Computed values

The Ge<sub>As</sub> defect in ordered AlP<sub>0.5</sub>As<sub>0.5</sub> [R3m] (1-in-7 replacement) was studied in PBE, where its substitution energy equals 2.0 eV.